hybrid DFT (HSE06) gives a (010) slab of BaPt2GeBi [#11] (9.3 Å film) a work function φ of 3.47 eV. DFT-LDA gives a neutral Sr antisite on the Ba site (Sr_Ba) in ordered Ba0.5Sr0.5Te [#123] (32-atom cell, from the pure elements) (remark: doubtful: it includes the strain energy of another functional's geometry) a formation enthalpy of 0.21 eV.